Simulation summary

P-6m2 MoP(10-10) on Ia-3 Ho2O3(100)
functional: r2SCAN+rVV10
remark: this method failed a lab check: work of separation
separation work: 1.23 J/m2

MoSi<sub>2</sub> (110) [I4/mmm]/TlBiS<sub>2</sub> (10-14) [R-3m] interface, coincidence cell 2
functional: r2SCAN+rVV10
remark: this method failed a lab check: work of separation
separation work: 1.16 J/m2

Be (0001) [P6<sub>3</sub>/mmc]/GeO<sub>2</sub> (100) [P4<sub>2</sub>/mnm] interface
functional: r2SCAN+rVV10
shortest interfacial contact distance: 1.52 angstrom
interfacial dipole energy: -0.191 eV

Cu<sub>3</sub>Sn (100) [Pmmn]/TiO<sub>2</sub> (101) [I4<sub>1</sub>/amd] interface
functional: r2SCAN+rVV10
remark: this method failed a lab check: work of separation
separation work: 0.490 J/m2